Q: What does r²SCAN+rVV10 give for rhombohedral CsHgAl2Cl8 [R-3, no. 148]?
A: The magnitude of m_s(Hg) with SOC is 0.42 μ_B and the total m_s (with SOC) is 1.00 μB per formula unit.

Task: estimate the r²SCAN+U+rVV10 result for monoclinic ordered MnI1.5Cl0.5 [C2/m, no. 12].
Answer: magnitude of m_s(Mn) with SOC 4.50 μ_B